First-principles data

When ordered InP0.75Sb0.25(11-20) surface [R3m, no. 160] (8.5 Å slab) is calculated with SCAN+rVV10, the calculated band-gap energy is 1.2 eV.
When the Fe_Ni defect (next to 6 Al, 2 Cu and 6 Ni) in Ni6CuAl5 [Immm, no. 71] (16.7% Fe-doped) is calculated with GGA-PBEsol, the DOS within ~0.4 eV of E_F is 0.555 states/eV per atom and the near-E_F spin polarization is -0.29 %.
When Ti2Pt3Zn2 [R-3m, no. 166] is calculated with optPBE-vdW, the DOS within ~0.2 eV of E_F is 0.582 states/eV per atom.
When TaW2MoN4 [P-6m2, no. 187] is calculated with AM05, the calculated band-gap energy is 0.0 eV.
We ran PET-OMat-S+D3(BJ) (machine-learned potential) on ordered Hf0.75Ti0.25S2 [R-3m, no. 166] and found that its bulk modulus is 40 GPa.
We ran r²SCAN+SOC on Cs4TlCl5 [I4, no. 79] (remark: doubtful: it includes the strain energy of another functional's geometry) and found that its formation enthalpy is -2.0 eV per atom.
When the V_Au[0] defect in SrAuBi [P63mc, no. 186] (24-atom supercell, elemental reference states) is calculated with GGA-PBEsol (remark: doubtful), the energy of formation is 0.7 eV.
When Al substituting for Si in CaFe2Si2 [I4/mmm] (1 in 10) is calculated with HSE06 hybrid DFT, the DOS within ~0.4 eV of E_F is 0.347 states/eV per atom, the near-E_F spin polarization is 6.13 %, the total magnetic moment per cell is 25.03 μ_B and the largest local spin magnetic moment μ_spin is 2.896 μ_B.
When the (10-10) surface of TiPd7Cu4 [P-3m1] (7.4 Å film) is calculated with GGA-PBEsol, the E_surf is 1.7 J/m².
When ordered GaAs0.75Sb0.25 [Cm, no. 8] is calculated with MS-PBEl, the calculated HOMO-LUMO gap is 0.000 eV.
When the V_Sn[0] defect in TaSn2 [P3112, no. 151] (27-atom supercell, Ta-rich conditions) is calculated with GGA-PBEsol, the energy of formation is 1.2 eV.
We ran r2SCAN meta-GGA on HfZn8(110) surface [I4/mmm, no. 139] (11.7 Å slab) and found that its average nearest-neighbor distance ⟨d_NN⟩ is 2.665 Å, its film thickness (nucleus to nucleus) is 9.991 Å and its smallest interatomic separation is 2.602 Å.
We ran r²SCAN-L on the Ag_Al defect (next to 10 Al and 2 Mo) in MoAl5 [C2/c, no. 15] (1 out of 30) (remark: doubtful: it includes the strain energy of another functional's geometry) and found that its substitution energy E_sub is 0.6 eV.
When the V_S[0] defect (site 2 of 4) in a sheet of Sn2PtS4Se2 (supercell of 27 atoms) is calculated with GGA-PBEsol (remark: doubtful), the electron affinity (EA) is 4.8 eV.
We ran DFT-LDA on K2S3(100) surface [Cmc21, no. 36] (7.2 Å slab) and found that its VBM depth below vacuum is 4.5 eV.
We ran GGA-PBEsol on Cs2HgF4(001) surface [I4/mmm, no. 139] (14.2 Å slab) and found that its E_surf is 0.1 J/m².
When SrCoTeO5(010) surface [C2/c, no. 15] (9.4 Å slab) is calculated with r2SCAN meta-GGA, the VBM depth below vacuum is 4.5 eV.
We ran HSE06 hybrid DFT on the (110) surface of Cd2OTe [I-42d] (4.1 Å film) and found that its calculated min. direct gap is 2.854 eV.
We ran HSE06 hybrid DFT on Bi substituting for Te (site 1 of 3) in HgZn3Te4 [Pmn21] (1 in 16) and found that its calculated largest energy gap near the Fermi level is 1.304 eV and its calculated HOMO-LUMO gap is 0.000 eV.
When AuCu6Ga [Amm2, no. 38] is calculated with GGA-PBEsol, the DOS within ~0.4 eV of E_F is 0.286 states/eV per atom.
We ran HISS+SOC on a (100)-oriented film of CaPtAl (thickness ~7 Å, Sn replacing the outermost Al atoms) and found that its DOS within ~0.2 eV of E_F is 0.301 states/eV per atom.
When Ti2Ta2NbRu5(110) surface [P4/mmm, no. 123] (8.6 Å slab) is calculated with MACE-MPA-0 (machine-learned potential), the E_surf is 2.2 J/m².
We ran r²SCAN+SOC on body-centered cubic Au(311) surface (12.2 Å slab) and found that its DOS within ~0.2 eV of E_F is 0.282 states/eV per atom.
When Ca2V3O8 [C2/m, no. 12] is calculated with GGA-PBEsol (remark: doubtful), the formation enthalpy is -2.7 eV per atom.